Simulation summary

rhombohedral Ge2Si3 [R3m, #160] by LDA -> theoretical direct band gap 0.828 eV
In2GaP3 [I-4m2] by rSCAN -> theoretical direct band gap 1.025 eV
InGa3SeS3 [P3m1], +0.8% biaxial strain in the (0001) plane by HSE06@PBE -> theoretical direct band gap 1.725 eV
Sr2TiSi2O8 [P4bm] by HSEsol -> theoretical direct band gap 5.938 eV
monoclinic HfTi3O8 (hafnium titanium oxide) [C2/m, #12], +1.5% uniaxial deformation along [001], cell otherwise fixed by HSE06 -> theoretical direct band gap 3.438 eV
trigonal InGa2N3 (indium gallium nitride) [P3m1, #156] by HSE06@PBE -> theoretical direct band gap 1.571 eV
CuInNF [P3m1] by r2SCAN (remark: doubtful: the gap is so narrow that the bands may be crossed or inverted) -> theoretical direct band gap 0.314 eV
cubic C [Fd-3m, #227], -0.5% biaxial strain parallel to (001) by HSE06 -> theoretical direct band gap 6.938 eV [observed: unstrained C (diamond, Fd-3m): smallest direct gap 7.3 eV (Γ25'v to Γ15c)]
MgTaNbO6 [P-421m] by PBE0@PBE -> theoretical direct band gap 5.070 eV
monoclinic FeAsS [P21/c, #14], -2.25% biaxial strain parallel to (001) by HSE06 (remark: doubtful: the k-points may have missed a band edge, or a crossing of bands) -> theoretical direct band gap 1.833 eV [observed: unstrained FeAsS (P21/c): band gap 0.78 eV]
tetragonal GeSi7 [P-4m2, #115], -3% biaxial strain in (001), no Poisson relaxation by GFN1-xTB (tight binding) -> theoretical direct band gap 0.476 eV
tetragonal Sr2TiSnO6 (strontium titanium tin oxide) [P4/mmm, #123], at 9 GPa by PBEsol -> theoretical direct band gap 3.210 eV